DFT results

Compound  Space group  Case  Functional  Remark  Result
Ta5Cu4Ge4  I4/m  -  PET-OMat-S (machine-learned potential)  without LO-TO splitting  highest Γ-point phonon frequency 278 cm^-1
Sn2OF5  C2/m  P-on-O substitution, 1 in 4  DFT (PBEsol)  -  net spin magnetic moment per cell 1 Bohr magnetons; largest single-site spin moment (m_max) 0.443 Bohr magnetons
ZrPd2In  P4/mmm  -  LDA (VWN)  -  DOS near EF (about ±0.2 eV) 0.619 states/eV per atom; average vF 3.673 10⁵ m/s
Sr4Po3S  Pm-3m  -  SG4  -  average electron effective mass 0.34 m_0
Sb6S4Te5  C2/m  -  rVV10  -  formation energy per atom -0.18 eV per atom
Ga3PSb2  R3  Ge-on-Ga substitution (site 3 of 4), 1 in 24  r2SCAN+D3(BJ)  doubtful  substitution energy 1.26 eV
LaScAgGa (110)  F-43m  12.6 Å film  r2SCAN+SOC  -  surface formation energy 0.95 J/m2
TiRu3P2  Pmc21  -  vdW-DF3-opt2  doubtful: it includes the strain energy of another functional's geometry  formation energy per atom -0.76 eV per atom